Computed values

compound; space group; method; ratio of the DOS at EF to the average DOS on the emptier side; emptier-side mean DOS ⟨N(E)⟩ [per eV per atom]
Ru2SbTm; Fm-3m; r²SCAN; 0.12; 0.34
L12 LaPd3; Pm-3m; r²SCAN; 1.66; 0.14
WRu3Ga2; C2/m; r²SCAN; 0.12; 0.53
Cs3Ta2Te6; Cmmm; PBE; 0.39; 0.54
LaSb2Sc; R-3m; r²SCAN; 0.30; 0.43
AsBaCu; P-6m2; r²SCAN; 0.15; 0.34
Pd2Te3Tl; P-3m1; r²SCAN; 0.13; 0.47
NaSe3Ta; Cmc2_1; r²SCAN; 0.33; 0.25
Cs3TaTe5; Cmc21; r²SCAN; 1.11; 0.43
AsLaPd; P6_3/mmc; r²SCAN; 0.36; 0.32
MoOsTiW; F-43m; r²SCAN; 0.41; 0.66
KTaSe3; Cmc21; r²SCAN; 0.21; 0.23